* clean TiN(100) surface, reaction [C6H9]* + RuO4 → [C6H9]O2RuO2* at a full inhibitor layer of 1-hexyne (bound by BuCCH → C6H9* + ½ H2; 5.6 per nm²), 1.78 nm² supercell: rev-vdW-DF2//r2SCAN+rVV10 (remark: not checked against measurements; its electronic state is in doubt; other bonds change too; the top may be a constrained point on the way into the layer) transition-state energy (relative to the separated reactants) -0.34 eV